Computed values

We ran B2GP-PLYP-D3(BJ)//ωB97X-D3(BJ) on gaseous GaF2(NH2) (name: amidodifluorogallium) and found that its vertical ionization energy is 10.89 eV. We ran CCSD(T)//ωB97X-D3(BJ) on gaseous AlClI (name: chloroiodoaluminium) (remark: not checked against measurements) and found that its vertical ionization energy is 8.27 eV, its vertical electron affinity is 1.94 eV, its adiabatic electron affinity is 2.53 eV and its anion vertical detachment energy is 2.97 eV. When gaseous PtS2 (name: platinum disulfide) is calculated with B2GP-PLYP-D3(BJ)//ωB97X-D3(BJ) (remark: not checked against measurements), the vertical ionization energy is 10.03 eV, the vertical electron affinity is 3.36 eV, the adiabatic electron affinity is 3.01 eV and the anion vertical detachment energy is 3.11 eV. When gaseous Al(O2CH)2 (name: bis(formato)aluminium) is calculated with PBE0-D3(BJ)//ωB97X-D3(BJ) (remark: not checked against measurements), the vertical ionization energy is 7.73 eV, the adiabatic ionization energy is 6.19 eV, the vertical electron affinity is 0.47 eV, the adiabatic electron affinity (the anion is rearranged) is 1.48 eV and the anion vertical detachment energy (the anion is rearranged) is 3.15 eV.